DFT results

Crystal & Symmetry & experimental value & Method & Shear modulus [GPa] & Young's modulus [GPa] & Poisson ratio & Calculated density [g/cm^3] & Bulk modulus [GPa] & Elastic anisotropy (universal index) \\
\hline
caesium zirconate & #63 & density = 5.2 g/cm³ (orthorhombic, theoretical (X-ray) density) & r2SCAN & 20.0 & 52.5 & 0.31 & 5.15 & 45.5 & 1.7 \\
C$_{20}$H$_{22}$CdN$_{8}$O$_{6}$ & #2 & - & r2SCAN+rVV10 & 6.1 & 15.9 & 0.32 & 1.78 & 12.8 & 4.8 \\
IrFe$_{2}$Ba$_{3}$O$_{9}$ & #186 & - & r2SCAN+U & 61.7 & 159 & 0.29 & 7.03 & 126 & 0.28 \\
Zn$_{2}$BaSi$_{2}$O$_{7}$ & #63 & - & r2SCAN & 29.8 & 81.1 & 0.36 & 4.31 & 90.4 & 1.2 \\